First-principles data

CuTiS3 (P21/m)
functional: MS0
calculated band gap: 0.0 eV